## Mo3S4 (P-1)
r²SCAN results
averaged Mo self-IFC: 268 N/m
averaged S self-IFC: 195 N/m

## BaBiRuO6 (P312)
r2SCAN and HSE06 results
frequency of the highest polar LO mode: 648 cm⁻¹

## Sc2GeBr2 (R-3m)
r2SCAN+rVV10 results
remark: without LO-TO splitting
ω_max(Γ): 289 cm⁻¹

## ordered Mg₀.₅Zn₀.₅Se (I4̄2d, tetragonal)
r2SCAN+rVV10 results
vibrational Helmholtz energy A_vib at 50 K: 32 meV atom⁻¹
vibrational Helmholtz energy A_vib at 100 K: 27 meV atom⁻¹
vibrational Helmholtz energy A_vib at 200 K: 8 meV atom⁻¹
vibrational Helmholtz energy A_vib at 298 K: -23 meV atom⁻¹
vibrational Helmholtz energy A_vib at 600 K: -159 meV atom⁻¹
vibrational Helmholtz energy A_vib at 1000 K: -398 meV atom⁻¹